With LDA, we obtain for PtS (Fm-3m) a ΔEf of -0.1 eV per atom. In experiments on PtS (P42/mmc), the formation enthalpy is -82.5 kJ/mol (298 K).